Simulation summary

| crystal | space group | system | experiment | functional | work function [eV] |
|---|---|---|---|---|---|
| TmAuSi | P-6m2 | (0001)-oriented surface | - | r²SCAN | 2.53 |
| YCu2PbP2 | P-3m1 | (0001) surface | - | r²SCAN | 3.18 |
| CrB | Cmcm | (010) surface, no spin | CrB (Cmcm): work function 3.02 eV (extrapolated to 0 K from linear high-temperature dependence) | PBE | 4.17 |
| Y2NiIr | Fm-3m | (110) surface, no spin | - | r²SCAN | 3.33 |
| Ti2TaNb | Immm | (112) surface | - | r2SCAN+rVV10 | 4.48 |
| BaYGa4 | P6/mmm | (0001)-oriented surface | - | PBE | 1.72 |
| Heusler Au2ZrIn | - | (111)-oriented surface | - | r²SCAN | 4.64 |
| LuAu2 | I4/mmm | (001)-oriented surface | - | r2SCAN+rVV10 | 4.80 |